According to GGA-PBEsol, O atoms randomly occupying interstitial sites in cubic trimolybdenum silicide (Mo3Si) in No. 223 (defect-to-lattice-site ratio 12.0:100) (remark: the interstitials may not be on their most stable site) has a D_calc of 8.76 g/cc and a volume dilatation referred to a perfect lattice of as many sites (uncertain by no less than 0.5 percentage points) of 7.6 %. According to r²SCAN+rVV10, polar orthorhombic (Pca21) HfO2 with Sc on 6.25% of the cation sites and Mo on 3.12% of the cation sites (zero pressure, one Hf29Sc2MoO64 SQS) has a density (ρ) of 10.043 g/cc and an effective polar phonon frequency of 307 cm^-1. According to rev-vdW-DF2, solid W(C10H18F4P2)(CO)5 (C10H18F4P2 has SMILES CC(C)(C)P1C(F)(F)P(C(C)(C)C)C1(F)F) (molecular crystal, space group P21/c, 8 formula units per primitive cell) has a D_calc of 1.953 g/cc and a unique-axis length of 11.563 Å. At the rev-vdW-DF2 level, solid Sn(C8H16NS2)2(C6H5)2 (C8H16NS2 has SMILES CCCCCCN(C)C(=S)[S-], C6H5 has SMILES [c-]1ccccc1) (molecular solid crystallizing in C2/c, primitive cell containing 6 formula units) shows a D_calc of 1.461 g/cc and a unique-axis length of 17.514 Å. According to GGA-PBEsol, hafnium atoms randomly occupying molybdenum lattice sites in cubic molybdenum (Mo) in No. 229 (defect-to-lattice-site ratio 3.0:100) has a D_calc of 10.7 g/cc and a volume dilatation referred to a perfect lattice of as many sites (uncertain by no less than 0.5 percentage points) of 0.8 %. According to GGA-PBEsol, palladium atoms randomly occupying copper lattice sites in cubic copper (Cu) in No. 225 (defect-to-lattice-site ratio 5.8:100) has a D_calc of 9.53 g/cc and a volume dilatation referred to a perfect lattice of as many sites (uncertain by no less than 0.5 percentage points) of 2.1 %. At the r²SCAN+rVV10 level, polar orthorhombic (Pca21) ZrO2 with Mg on 3.12% of the cation sites, compensating vacancies on 1.56% of the O sites and uncompensated vacancies on 1.56% of the O sites (stress-free, one quasi-random Zr31MgO62 cell) shows a density (ρ) of 5.902 g/cc and an effective polar phonon frequency of 303 cm^-1. At the r²SCAN+rVV10 level, tetragonal (P42/nmc) Hf0.5Zr0.5O2 with Ca on 3.12% of the cation sites and W on 3.12% of the cation sites (stress-free, one quasi-random Hf15Zr15CaWO64 cell) shows a density (ρ) of 8.215 g/cc and an effective polar phonon frequency of 190 cm^-1. At the r²SCAN+rVV10 level, polar orthorhombic HfO2 doped with 3.12% Mg (cation-site basis) with both compensating (1.56%) and uncompensated (3.12%) vacancies on the O sites (zero pressure, one Hf31MgO61 SQS) shows a density (ρ) of 10.286 g/cc and an effective polar phonon frequency of 312 cm^-1. According to r²SCAN+rVV10, barium and niobium co-doped Hf0.5Zr0.5O2, monoclinic P21/c polymorph, 6.25% and 12.5% of cation sites respectively (zero pressure, one Hf13Zr13Nb4Ba2O64 SQS) (remark: the monoclinic phase is strongly distorted) has a density (ρ) of 7.483 g/cc and an effective polar phonon frequency of 314 cm^-1. According to rev-vdW-DF2, solid Ga2(C5H4N)2(Me)4 (C5H4N has SMILES [c-]1ccccn1) (molecular crystal, SG C2/c, 4 f.u./primitive cell, disordered structure treated as ordered) has a D_calc of 1.541 g/cc, a unique-axis length of 16.709 Å and a lowest optical phonon frequency at Γ of 10 cm^-1. According to r²SCAN+rVV10, tetragonal P42/nmc HfO2 with Mg substituting 6.25% of the cation sites and charge-compensating vacancies on 3.12% of the O sites (Hf30Mg2O62 SQS supercell, one configuration, matched to the polar phase's (001) plane at -2% biaxial strain, own lowest-energy orientation) (remark: the tetragonal cell is distorted, and is tetragonal only on average) has a density (ρ) of 10.248 g/cc and an effective polar phonon frequency of 251 cm^-1.